Relaxed structures from a DFT study of interstitial H near the interface of SiO2 on relaxed Si0.5Ge0.5(001)

They can include metastable forms and reference structures, such as a clean host or a free molecule. Learned potentials proposed many of the starting structures, and made any amorphous part.

A periodic cell (Ge47H5O72Si89, charge +1), relaxed in r2SCAN:
213
Lattice="11.1006 0 0 0 11.1006 0 0.0499 0.6202 30.3851" pbc="T T T"
O 10.444 5.547 0.119
O 10.964 0.361 0.334
O 5.381 9.186 0.418
Ge 6.655 1.157 0.528
Ge 1.693 7.325 0.481
O 3.543 10.962 0.454
Si 4.707 4.781 0.706
Si 6.626 6.301 0.74
Si 0.975 1.473 0.796
Si 9.94 10.275 0.824
Si 9.531 4.452 0.898
Si 5.867 8.301 1.714
Si 2.721 0.327 1.828
Ge 5.643 2.93 1.919
Si 2.863 5.742 1.879
Ge 0.123 8.567 1.933
Si 8.245 0.164 2.057
Ge 10.989 3.042 2.099
Si 8.208 5.649 2.323
Ge 4.248 7.182 3.231
Ge 4.143 1.589 3.294
Si 1.472 4.381 3.306
Si 6.995 9.738 3.306
Si 1.55 9.897 3.305
Ge 9.748 7.173 3.351
Ge 9.617 1.576 3.457
Si 6.952 4.165 3.55
Ge 5.549 11.176 4.645
Ge 0.055 0.126 4.695
Si 2.805 2.992 4.708
Ge 0.051 5.714 4.718
Ge 5.526 5.676 4.736
Si 2.878 8.532 4.7
Si 8.389 8.521 4.768
Si 8.346 2.919 4.925
Ge 1.453 1.56 6.094
Si 4.134 4.331 6.142
Ge 1.483 7.121 6.091
Ge 7.013 7.072 6.105
Si 4.183 9.876 6.12
Si 9.749 9.882 6.131
Ge 6.956 1.452 6.15
Si 9.757 4.344 6.158
Ge 5.573 2.944 7.498
Ge 0.064 2.965 7.517
Si 2.786 5.691 7.515
Si 8.366 5.682 7.519
Ge 0.064 8.519 7.508
Ge 5.607 8.516 7.492
Si 2.812 11.236 7.492
Si 8.37 11.202 7.527
Ge 4.164 1.542 8.899
Ge 9.736 1.537 8.89
Si 1.452 4.326 8.913
Si 7.01 4.299 8.889
Ge 4.177 7.099 8.876
Ge 9.725 7.1 8.895
Si 1.47 9.877 8.905
Si 7.011 9.859 8.906
Si 8.385 2.947 10.273
Si 2.829 2.973 10.28
Ge 0.018 5.663 10.288
Ge 5.583 5.67 10.259
Si 2.828 8.501 10.283
Si 8.354 8.505 10.28
Ge 0.057 11.234 10.299
Ge 5.605 11.237 10.286
Si 9.717 9.858 11.646
Ge 1.493 1.574 11.684
Ge 7.035 1.56 11.687
Si 4.178 4.327 11.671
Si 9.717 4.295 11.685
Ge 1.459 7.059 11.662
Ge 6.992 7.081 11.661
Si 4.2 9.865 11.659
Si 8.335 5.656 13.041
Ge 11.101 8.462 12.998
Si 2.875 11.245 13.037
Ge 0.086 2.999 13.086
Ge 5.634 3.029 13.058
Si 2.796 5.633 13.081
Ge 5.566 8.48 13.064
Si 8.396 11.223 13.058
Si 1.425 9.862 14.276
Ge 4.29 1.574 14.432
Ge 9.779 1.557 14.435
Ge 9.736 6.983 14.421
Si 7.063 9.795 14.401
Si 6.954 4.426 14.524
Ge 4.095 7.082 14.461
Si 1.477 4.308 14.571
Si 2.651 8.503 15.744
Si 8.45 3.073 15.767
Si 8.408 8.43 15.786
Ge 0.113 11.193 15.775
Ge 5.704 11.156 15.788
Si 2.839 2.846 15.911
Ge 0.084 5.732 15.98
Ge 5.524 5.841 15.975
Si 7.375 1.379 16.901
Ge 3.752 10.232 16.914
Si 2.021 0.835 16.995
Si 10.214 9.389 16.961
Si 0.86 7.743 17.116
Si 4.079 4.389 17.256
Si 6.961 7.302 17.29
Ge 9.862 4.175 17.388
H 6.234 2.342 17.517
H 10.837 3.092 17.869
O 8.359 0.92 18.107
O 7.595 6.147 18.243
O 3.057 5.191 18.3
O 6.398 8.449 18.332
H 3.976 9.876 18.375
O 9.816 9.842 18.502
Si 5.263 2.878 18.589
O 1.826 0.736 18.658
O 1.067 7.655 18.767
O 4.312 1.623 18.938
Si 8.799 5.495 19.099
Si 8.93 10.975 19.231
Si 2.818 1.586 19.608
O 2.168 3.048 19.564
Si 2.249 4.637 19.607
O 0.756 5.218 19.631
O 9.786 6.705 19.569
O 6.298 3.15 19.773
Si 6.562 9.079 19.82
Si 0.278 6.754 19.859
O 7.602 10.31 19.863
O 9.856 0.661 20.311
O 5.119 9.62 20.348
O 8.145 4.834 20.438
Si 6.711 4.247 20.906
O 5.528 5.348 20.893
O 7.067 7.953 20.886
O 2.956 5.013 20.995
O 3.063 1.098 21.105
O 3.888 7.421 21.085
O 0.604 7.229 21.357
Si 4.165 5.901 21.562
Si 4.314 8.904 21.572
Si 10.377 11.383 21.813
O 3.021 9.746 22.009
O 9.832 9.881 22.02
O 0.873 11.347 22.089
O 6.816 3.46 22.29
Si 2.474 11.252 22.273
Si 6.82 7.928 22.495
O 5.405 8.697 22.774
O 9.722 1.289 22.873
Si 0.506 6.947 22.948
O 6.801 6.409 23.029
O 4.159 5.772 23.169
O 10.969 5.502 23.271
O 7.986 8.629 23.314
Si 9.499 9.118 23.399
O 1.954 7.072 23.63
O 10.621 8.007 23.637
O 3.033 0.623 23.709
Si 6.492 3.039 23.821
O 5.089 2.26 23.913
Si 9.215 1.987 24.237
O 9.693 3.502 24.157
O 7.604 1.976 24.302
Si 3.184 6.323 24.351
Si 10.059 5.006 24.516
Si 7.12 5.91 24.55
O 6.522 4.407 24.701
O 8.721 5.89 24.701
O 9.513 10.088 24.65
Si 3.993 1.416 24.753
O 2.717 5.062 25.226
O 3.934 7.395 25.288
O 3.07 2.485 25.521
O 9.791 1.315 25.591
O 6.496 6.973 25.601
O 10.874 5.079 25.899
Si 10.119 10.861 25.895
O 4.687 11.541 25.854
O 0.622 10.647 26.012
Si 3.134 3.906 26.266
Si 5.162 7.575 26.328
O 5.235 9.134 26.76
O 4.582 4.184 26.924
Si 4.484 10.531 27.121
O 9.444 10.27 27.242
O 2.89 10.298 27.292
Si 1.417 10.914 27.406
O 2.127 3.877 27.5
Si 10.605 5.038 27.486
O 1.349 1.393 27.68
O 4.936 6.69 27.663
O 9.1 5.553 27.811
O 10.791 3.524 28.072
Si 5.142 5.138 28.1
O 6.693 4.71 28.245
O 0.568 6.056 28.175
Si 1.165 2.865 28.286
O 5.004 11.136 28.547
Si 10.142 9.703 28.59
O 0.606 10.168 28.591
O 10.195 8.104 28.74
Si 7.968 5.393 28.953
Si 0.163 7.051 29.39
O 4.404 4.959 29.531
O 7.442 6.791 29.632
H 7.431 2.292 29.679
O 1.587 2.832 29.838
O 9.321 10.315 29.833
O 8.579 4.439 30.132
Si 5.057 11.26 30.185
H 2.776 8.947 30.354

A periodic cell (Ge47H5O72Si89, charge +1), relaxed in r2SCAN:
213
Lattice="11.1006 0 0 0 11.1006 0 0.0499 0.6202 30.3851" pbc="T T T"
O 10.449 5.539 0.136
O 10.94 0.354 0.329
O 5.37 9.181 0.416
O 3.533 10.96 0.443
Ge 6.642 1.155 0.521
Ge 1.691 7.329 0.492
Si 4.701 4.784 0.7
Si 6.62 6.3 0.738
Si 0.955 1.465 0.779
Si 9.924 10.266 0.828
Si 9.527 4.446 0.905
Si 5.856 8.301 1.716
Si 2.707 0.329 1.815
Ge 5.63 2.931 1.914
Si 2.858 5.742 1.88
Ge 0.112 8.567 1.94
Si 8.229 0.164 2.055
Ge 10.984 3.034 2.098
Si 8.199 5.648 2.321
Ge 4.237 7.186 3.233
Ge 4.124 1.594 3.287
Si 1.459 4.384 3.304
Si 6.978 9.744 3.307
Si 1.537 9.905 3.303
Ge 9.732 7.177 3.354
Ge 9.602 1.578 3.456
Si 6.936 4.17 3.548
Ge 5.531 11.186 4.644
Ge 0.04 0.132 4.696
Si 2.791 2.999 4.707
Ge 0.037 5.72 4.718
Ge 5.514 5.683 4.737
Si 2.864 8.541 4.699
Si 8.374 8.529 4.768
Si 8.331 2.927 4.923
Ge 1.435 1.572 6.094
Si 4.117 4.343 6.142
Ge 1.465 7.134 6.091
Ge 6.996 7.084 6.107
Si 4.164 9.888 6.121
Si 9.732 9.893 6.131
Ge 6.935 1.465 6.152
Si 9.738 4.356 6.158
Ge 0.046 2.98 7.517
Ge 5.553 2.961 7.503
Si 2.769 5.706 7.514
Si 8.349 5.697 7.52
Ge 0.045 8.533 7.511
Ge 5.59 8.531 7.491
Si 8.353 11.217 7.526
Si 2.793 11.252 7.493
Ge 4.138 1.562 8.904
Ge 9.715 1.556 8.89
Si 1.43 4.345 8.912
Si 6.99 4.32 8.893
Ge 4.157 7.118 8.875
Ge 9.703 7.119 8.898
Si 1.449 9.898 8.907
Si 6.99 9.878 8.905
Si 2.799 2.994 10.286
Si 8.366 2.968 10.275
Ge 5.562 5.694 10.264
Ge 11.099 5.684 10.288
Si 2.81 8.523 10.281
Si 8.331 8.526 10.283
Ge 0.037 11.258 10.303
Ge 5.587 11.261 10.284
Si 9.691 9.886 11.646
Ge 1.456 1.606 11.7
Ge 7.012 1.587 11.69
Si 9.698 4.32 11.688
Si 4.152 4.351 11.671
Ge 1.439 7.085 11.659
Ge 6.965 7.109 11.67
Si 4.179 9.893 11.655
Si 8.314 5.679 13.04
Ge 11.081 8.493 12.99
Si 2.857 11.276 13.031
Ge 0.041 3.024 13.116
Ge 5.61 3.058 13.059
Si 2.772 5.66 13.082
Ge 5.541 8.518 13.072
Si 8.373 11.253 13.062
Si 1.402 9.901 14.263
Ge 4.272 1.598 14.434
Ge 9.718 7.013 14.408
Si 7.035 9.84 14.408
Ge 9.712 1.599 14.469
Si 6.932 4.454 14.526
Ge 4.063 7.118 14.459
Si 1.455 4.342 14.579
Si 2.617 8.541 15.737
Si 8.333 3.05 15.819
Si 8.393 8.464 15.764
Ge 0.104 11.25 15.755
Ge 5.707 11.211 15.813
Si 2.832 2.884 15.912
Ge 0.057 5.773 15.982
Ge 5.503 5.879 15.958
Si 10.176 9.465 16.926
Ge 3.744 10.262 16.89
Si 2.021 0.867 16.991
Si 7.089 1.577 17.125
Si 0.819 7.803 17.107
Si 4.15 4.369 17.26
Si 6.948 7.336 17.264
Ge 9.812 4.195 17.35
H 10.785 3.126 17.868
Si 5.415 2.694 18.296
O 7.569 6.195 18.252
O 6.391 8.495 18.303
O 8.164 1.136 18.355
O 3.175 5.104 18.395
H 3.947 9.903 18.355
O 9.725 10 18.425
O 1.851 0.762 18.655
O 1.048 7.709 18.759
O 4.33 1.696 18.978
Si 8.792 5.532 19.066
Si 8.86 11.063 19.26
O 0.774 5.239 19.547
Si 2.84 1.596 19.624
H 7.253 2.448 19.623
Si 2.248 4.609 19.637
O 9.787 6.721 19.561
O 2.119 3.026 19.673
O 6.481 3.05 19.715
Si 0.285 6.762 19.826
Si 6.553 9.074 19.805
O 7.598 10.295 19.922
O 9.826 0.687 20.354
O 8.131 4.872 20.43
O 5.114 9.606 20.351
O 5.425 5.162 20.826
O 7.046 7.903 20.836
Si 6.737 4.262 20.936
O 3.107 1.03 21.094
O 2.853 5.037 21.064
O 3.954 7.373 21.071
O 0.603 7.208 21.335
Si 4.134 5.848 21.564
Si 4.335 8.867 21.573
Si 10.394 11.373 21.827
O 3.031 9.685 22.025
O 9.833 9.878 22.034
O 0.894 11.31 22.062
O 6.851 3.392 22.259
Si 2.493 11.202 22.259
Si 6.835 7.872 22.448
O 5.439 8.659 22.766
O 9.781 1.283 22.911
O 6.802 6.331 22.945
Si 0.512 6.918 22.922
O 10.942 5.486 23.246
O 4.195 5.736 23.17
O 8.029 8.52 23.266
Si 9.514 9.081 23.395
O 1.97 7.009 23.584
O 10.669 8.005 23.635
O 3.039 0.58 23.7
Si 6.505 2.986 23.807
O 5.108 2.2 23.876
O 9.722 3.479 24.227
O 7.629 1.947 24.292
Si 9.244 1.963 24.269
Si 3.192 6.285 24.337
Si 10.058 5.006 24.517
Si 7.103 5.875 24.494
Si 4.004 1.375 24.734
O 6.51 4.37 24.655
O 8.698 5.862 24.668
O 9.461 10.037 24.66
O 2.731 5.027 25.214
O 3.907 7.38 25.271
O 3.097 2.46 25.495
O 6.464 6.955 25.515
O 9.781 1.262 25.62
O 4.699 11.514 25.842
O 10.877 5.15 25.89
Si 10.094 10.801 25.901
O 0.597 10.581 26.002
Si 3.149 3.873 26.257
Si 5.154 7.556 26.292
O 5.227 9.11 26.737
O 4.592 4.155 26.921
Si 4.479 10.507 27.111
O 9.424 10.22 27.251
O 2.88 10.286 27.268
Si 1.401 10.885 27.387
O 2.13 3.841 27.478
Si 10.606 5.05 27.477
O 1.318 1.37 27.63
O 4.957 6.666 27.624
O 9.102 5.56 27.809
O 10.781 3.516 28.012
Si 5.152 5.122 28.09
Si 1.144 2.84 28.25
O 6.704 4.696 28.238
O 0.58 6.034 28.196
O 4.993 11.111 28.538
Si 10.136 9.677 28.601
O 0.597 10.157 28.588
O 10.201 8.081 28.75
Si 7.971 5.39 28.952
Si 0.172 7.037 29.407
O 4.407 4.966 29.518
O 7.434 6.785 29.627
H 7.418 2.291 29.672
O 1.55 2.807 29.804
O 9.311 10.293 29.838
O 8.585 4.436 30.128
Si 5.047 11.252 30.178
H 2.769 8.951 30.357

A periodic cell (Ge47H5O72Si89, charge +1), relaxed in r2SCAN:
213
Lattice="11.1006 0 0 0 11.1006 0 0.0499 0.6202 30.3851" pbc="T T T"
O 10.454 5.533 0.143
O 10.947 0.358 0.327
O 5.374 9.181 0.417
Ge 6.641 1.157 0.53
Ge 1.69 7.328 0.496
O 3.533 10.954 0.459
Si 4.698 4.785 0.703
Si 6.62 6.296 0.742
Si 0.96 1.467 0.788
Si 9.922 10.272 0.811
Si 9.529 4.442 0.912
Si 5.857 8.299 1.716
Si 2.705 0.325 1.827
Ge 5.625 2.93 1.917
Si 2.856 5.74 1.885
Ge 0.104 8.568 1.933
Si 8.231 0.16 2.054
Ge 10.983 3.03 2.107
Si 8.197 5.645 2.326
Ge 4.237 7.182 3.236
Ge 4.124 1.591 3.293
Si 1.459 4.38 3.31
Si 6.98 9.74 3.308
Si 1.53 9.899 3.306
Ge 9.731 7.175 3.353
Ge 9.601 1.57 3.46
Si 6.934 4.166 3.551
Ge 5.53 11.179 4.645
Ge 0.037 0.124 4.702
Si 2.788 2.993 4.714
Ge 0.034 5.716 4.719
Ge 5.512 5.677 4.742
Si 2.859 8.533 4.7
Si 8.372 8.522 4.772
Si 8.327 2.919 4.925
Ge 1.433 1.563 6.099
Si 4.116 4.334 6.147
Ge 1.464 7.125 6.094
Ge 6.995 7.076 6.112
Si 4.16 9.88 6.12
Si 9.729 9.884 6.138
Ge 6.933 1.456 6.154
Si 9.735 4.348 6.157
Ge 5.55 2.948 7.508
Ge 0.039 2.971 7.517
Si 2.766 5.695 7.517
Si 8.348 5.684 7.525
Ge 0.044 8.521 7.515
Ge 5.584 8.522 7.492
Si 2.791 11.24 7.496
Si 8.347 11.207 7.529
Ge 4.136 1.546 8.909
Ge 9.71 1.545 8.89
Si 1.427 4.332 8.912
Si 6.986 4.306 8.898
Ge 4.153 7.107 8.877
Ge 9.706 7.104 8.904
Si 1.447 9.884 8.912
Si 6.983 9.867 8.908
Si 2.79 2.976 10.285
Si 8.36 2.952 10.28
Ge 5.556 5.68 10.264
Ge 11.105 5.669 10.297
Si 2.808 8.508 10.289
Si 8.325 8.513 10.278
Ge 0.03 11.245 10.3
Ge 5.579 11.242 10.296
Si 9.682 9.873 11.641
Ge 1.45 1.584 11.7
Ge 7.005 1.57 11.699
Si 4.142 4.335 11.665
Si 9.7 4.299 11.687
Ge 1.444 7.07 11.675
Ge 6.962 7.099 11.665
Si 4.172 9.872 11.672
Si 8.315 5.668 13.025
Ge 11.075 8.488 12.987
Si 2.84 11.255 13.041
Ge 0.034 2.996 13.117
Ge 5.585 3.039 13.053
Si 2.78 5.638 13.098
Ge 5.546 8.495 13.086
Si 8.368 11.228 13.069
Si 1.384 9.879 14.284
Ge 4.251 1.576 14.431
Ge 9.716 7.001 14.397
Si 7.019 9.831 14.432
Ge 9.711 1.565 14.473
Si 6.931 4.441 14.489
Ge 4.087 7.088 14.486
Si 1.454 4.307 14.576
Si 2.622 8.514 15.737
Si 8.277 3.006 15.77
Si 8.423 8.463 15.781
Ge 0.077 11.217 15.794
Ge 5.701 11.23 15.822
Si 2.823 2.861 15.911
Ge 0.066 5.766 15.954
Ge 5.53 5.811 15.989
Ge 3.73 10.253 16.874
Si 2.002 0.846 16.997
Si 10.199 9.417 16.996
Si 0.838 7.762 17.112
Si 7.125 1.547 17.158
Ge 9.732 4.218 17.243
Si 6.9 7.412 17.244
Si 4.22 4.245 17.27
H 10.651 3.188 17.916
O 8.368 0.926 18.073
O 6.314 8.572 18.269
H 3.899 9.866 18.335
Si 5.491 2.609 18.418
O 3.285 5.069 18.388
O 9.758 9.826 18.54
O 7.509 6.426 18.61
O 1.821 0.732 18.66
O 4.329 1.521 18.817
O 1.058 7.643 18.76
Si 8.832 5.413 19.115
Si 8.903 11.022 19.219
O 0.878 5.165 19.535
H 7.196 6.853 19.466
Si 2.9 1.524 19.578
O 2.25 2.985 19.647
Si 2.367 4.564 19.63
O 9.847 6.563 19.637
O 6.168 3.077 19.821
Si 0.358 6.667 19.84
Si 6.47 9.202 19.766
O 7.555 10.377 19.881
O 9.836 0.695 20.306
O 5.039 9.682 20.341
O 8.104 4.732 20.391
O 6.968 7.948 20.739
Si 6.651 4.168 20.886
O 5.555 5.367 20.893
O 3.199 0.996 21.059
O 2.968 5 21.056
O 3.894 7.42 21.06
O 0.691 7.124 21.339
Si 4.183 5.906 21.567
Si 4.271 8.911 21.564
Si 10.421 11.431 21.787
O 2.971 9.713 22.05
O 10.014 9.887 21.987
O 0.92 11.501 22.037
O 6.809 3.451 22.299
Si 2.506 11.266 22.251
Si 6.823 7.945 22.397
O 5.419 8.708 22.715
O 9.697 1.262 22.877
Si 0.534 6.874 22.928
O 6.866 6.446 22.97
O 8.023 8.715 23.079
O 4.207 5.819 23.177
O 11.007 5.427 23.266
Si 9.555 9.103 23.312
O 1.957 7.049 23.649
O 10.59 7.916 23.554
O 3.059 0.63 23.69
Si 6.487 3.058 23.833
O 5.085 2.287 23.941
Si 9.208 1.959 24.25
O 9.733 3.459 24.217
O 7.598 2 24.323
Si 3.207 6.324 24.36
Si 10.082 4.98 24.519
Si 7.143 5.938 24.502
O 9.53 9.99 24.624
O 6.514 4.452 24.674
O 8.741 5.871 24.658
Si 3.996 1.415 24.759
O 2.759 5.049 25.221
O 3.939 7.408 25.294
O 3.057 2.466 25.531
O 6.519 7.025 25.532
O 9.754 1.232 25.584
O 10.884 5.113 25.904
Si 10.109 10.784 25.872
O 4.691 11.535 25.852
O 0.617 10.611 25.998
Si 3.142 3.89 26.272
Si 5.19 7.584 26.308
O 5.244 9.136 26.765
O 4.59 4.153 26.935
Si 4.481 10.529 27.122
O 9.435 10.191 27.217
O 2.885 10.296 27.283
Si 1.406 10.901 27.392
O 2.122 3.87 27.496
Si 10.607 5.043 27.49
O 4.995 6.669 27.624
O 1.329 1.382 27.658
O 9.101 5.554 27.815
O 10.784 3.518 28.049
Si 5.161 5.123 28.094
O 0.572 6.045 28.195
Si 1.153 2.854 28.271
O 6.706 4.68 28.253
O 4.992 11.136 28.549
Si 10.134 9.678 28.586
O 0.594 10.156 28.578
O 10.191 8.085 28.77
Si 7.973 5.381 28.96
Si 0.168 7.039 29.413
O 4.406 4.98 29.519
O 7.435 6.777 29.634
H 7.415 2.291 29.68
O 1.569 2.819 29.825
O 9.309 10.318 29.813
O 8.589 4.429 30.137
Si 5.046 11.257 30.189
H 2.769 8.95 30.363

A periodic cell (Ge47H5O72Si89, charge -1), relaxed in r2SCAN:
213
Lattice="11.1006 0 0 0 11.1006 0 0.0499 0.6202 30.3851" pbc="T T T"
O 10.447 5.529 0.11
O 10.961 0.36 0.312
O 5.378 9.179 0.398
O 3.537 10.955 0.438
Ge 6.647 1.155 0.524
Ge 1.69 7.316 0.48
Si 4.706 4.777 0.702
Si 6.626 6.294 0.733
Si 0.969 1.468 0.795
Si 9.936 10.272 0.801
Si 9.534 4.44 0.902
Si 5.859 8.297 1.703
Si 2.716 0.318 1.819
Ge 5.633 2.925 1.919
Si 2.86 5.734 1.876
Ge 0.111 8.562 1.922
Si 8.241 0.156 2.043
Ge 10.984 3.03 2.104
Si 8.205 5.641 2.316
Ge 4.243 7.178 3.225
Ge 4.131 1.582 3.289
Si 1.465 4.376 3.305
Ge 9.738 7.169 3.348
Si 6.986 9.734 3.294
Si 1.54 9.892 3.296
Ge 9.606 1.563 3.456
Si 6.944 4.162 3.546
Ge 5.54 11.172 4.641
Ge 0.046 0.117 4.696
Si 2.792 2.986 4.707
Ge 0.042 5.711 4.717
Ge 5.519 5.672 4.735
Si 2.865 8.526 4.694
Si 8.376 8.518 4.762
Si 8.333 2.911 4.921
Ge 1.439 1.558 6.095
Si 4.12 4.328 6.139
Ge 1.468 7.122 6.093
Ge 7 7.072 6.105
Si 4.168 9.873 6.114
Si 9.734 9.876 6.131
Ge 6.938 1.451 6.153
Si 9.742 4.339 6.152
Ge 5.55 2.941 7.505
Ge 0.043 2.961 7.518
Si 2.771 5.687 7.512
Si 8.353 5.678 7.515
Ge 0.043 8.513 7.514
Ge 5.588 8.514 7.49
Si 2.799 11.234 7.492
Si 8.356 11.202 7.525
Ge 4.141 1.539 8.911
Ge 9.715 1.535 8.896
Si 1.433 4.324 8.909
Si 6.992 4.301 8.888
Ge 4.157 7.097 8.876
Ge 9.706 7.089 8.903
Si 1.45 9.881 8.905
Si 6.991 9.86 8.902
Si 8.361 2.95 10.276
Si 2.791 2.967 10.286
Ge 5.564 5.672 10.263
Ge 11.103 5.652 10.297
Si 2.806 8.501 10.282
Si 8.332 8.506 10.274
Ge 0.039 11.235 10.307
Ge 5.593 11.239 10.293
Si 9.678 9.867 11.643
Ge 1.441 1.591 11.711
Ge 7.028 1.555 11.697
Si 4.149 4.325 11.662
Si 9.71 4.276 11.695
Ge 1.44 7.06 11.667
Ge 6.967 7.094 11.664
Si 4.177 9.864 11.657
Ge 5.606 3.031 13.043
Si 8.319 5.654 13.016
Ge 11.069 8.469 12.987
Si 2.845 11.25 13.024
Si 2.78 5.634 13.087
Ge 5.537 8.488 13.081
Si 8.428 11.267 13.08
Ge 11.08 2.933 13.158
Si 1.378 9.883 14.265
Ge 4.252 1.573 14.418
Ge 9.702 6.991 14.412
Si 7.041 9.847 14.368
Si 1.441 4.294 14.543
Si 6.895 4.481 14.478
Ge 4.064 7.091 14.489
Ge 9.559 1.679 14.628
Si 2.611 8.528 15.713
Si 8.378 8.476 15.748
Ge 0.045 11.234 15.725
Ge 5.713 11.214 15.781
Si 2.805 2.85 15.891
Ge 0.074 5.741 15.955
Ge 5.511 5.839 15.981
Si 8.007 3.351 16.197
Ge 3.738 10.258 16.848
Si 10.198 9.407 16.929
Si 1.974 0.823 16.953
Si 0.832 7.759 17.082
Si 7.091 1.486 17.181
Si 4.233 4.213 17.235
H 7.111 4.22 17.163
Si 6.965 7.348 17.271
Ge 9.879 4.21 17.387
H 10.859 3.114 17.822
O 8.369 0.852 18.037
O 7.763 6.381 18.29
O 6.331 8.487 18.302
H 3.93 9.873 18.309
Si 5.478 2.576 18.431
O 3.297 5.007 18.388
O 9.798 9.791 18.496
O 1.777 0.721 18.622
O 1.051 7.674 18.74
O 4.265 1.547 18.855
Si 8.85 5.518 19.107
Si 8.911 10.955 19.179
O 0.9 5.217 19.544
Si 2.82 1.53 19.56
Si 2.355 4.549 19.622
O 2.138 2.977 19.655
O 6.113 3.091 19.843
O 9.865 6.622 19.763
Si 6.526 9.092 19.79
Si 0.37 6.714 19.851
O 7.585 10.307 19.862
O 9.846 0.637 20.275
O 8.085 4.775 20.346
O 5.085 9.62 20.354
Si 6.657 4.21 20.847
O 5.552 5.39 20.921
O 7.035 7.963 20.863
O 3.088 0.998 21.051
O 2.979 4.951 21.054
O 3.857 7.404 21.086
O 0.774 7.164 21.352
Si 4.168 5.89 21.564
Si 4.287 8.887 21.566
Si 10.376 11.366 21.763
O 2.989 9.703 22.05
O 9.88 9.847 21.975
O 0.866 11.369 22.089
Si 2.471 11.231 22.245
O 6.829 3.489 22.281
Si 6.808 7.945 22.466
O 9.679 1.237 22.843
O 5.382 8.682 22.771
Si 0.547 6.896 22.921
O 6.83 6.437 23.034
O 4.168 5.8 23.183
O 11.03 5.44 23.259
O 7.966 8.688 23.274
Si 9.51 9.08 23.333
O 10.567 7.906 23.541
O 3.036 0.631 23.68
O 1.938 7.081 23.712
Si 6.494 3.059 23.793
O 5.095 2.268 23.911
Si 9.212 1.956 24.204
O 9.755 3.45 24.154
O 7.604 2 24.298
Si 3.2 6.33 24.366
Si 10.093 4.967 24.489
Si 7.143 5.909 24.533
O 9.602 10.006 24.618
Si 3.997 1.409 24.726
O 6.515 4.419 24.694
O 8.746 5.838 24.674
O 2.747 5.059 25.242
O 3.96 7.391 25.311
O 3.081 2.47 25.522
O 9.772 1.257 25.556
O 6.54 6.97 25.609
O 4.685 11.523 25.83
O 10.887 5.064 25.889
Si 10.146 10.818 25.858
O 0.652 10.651 26.005
Si 3.153 3.891 26.265
Si 5.202 7.567 26.329
O 5.265 9.128 26.768
O 4.599 4.162 26.932
Si 4.499 10.524 27.107
O 9.467 10.227 27.207
O 2.906 10.28 27.295
Si 1.436 10.903 27.404
O 2.144 3.863 27.5
Si 10.612 5.023 27.472
O 1.373 1.379 27.696
O 4.974 6.677 27.664
O 9.108 5.534 27.806
O 10.803 3.507 28.057
Si 5.158 5.123 28.1
O 0.572 6.041 28.168
Si 1.178 2.857 28.287
O 6.706 4.684 28.252
O 5.012 11.143 28.532
Si 10.152 9.685 28.57
O 0.616 10.148 28.578
O 10.199 8.088 28.737
Si 7.979 5.376 28.953
Si 0.169 7.035 29.387
O 4.408 4.951 29.524
O 7.45 6.776 29.625
H 7.413 2.286 29.666
O 1.585 2.838 29.841
O 9.326 10.317 29.8
O 8.59 4.422 30.129
Si 5.054 11.258 30.175
H 2.769 8.934 30.34
